Calculated properties

We ran rev-vdW-DF2 on Ni3SiZn3 (R-3m) (on the lattice of Ni3Zn3Ga) and found that its largest spin moment on one atom is 0.000 μB.